With r2SCAN, we obtain for an H atom (neighbours Ga at 1.56 Å (which has 3 O), Zn at 2.23 Å (4 O); nearest O at 2.52 and 2.56 Å) at an O vacancy holding one H (charge +1; as H on metal; the missing O was bonded to 1 Ga and 2 Zn; nearest metals Ga at 1.5 Å, Zn at 2.0 Å, Zn at 2.6 Å, Ga at 2.9 Å and Ga at 2.9 Å) in a-InGaZnO4 model prepared by cooling at 3 K/ps (remark: such values missed their lab check, which had only other elements; a learned potential made the glass; includes a lasting rearrangement of the glass) a C_Q (e²qQ/h) of ²H of 0.071 MHz and an asymmetry η_Q of the quadrupole coupling tensor of 0.14.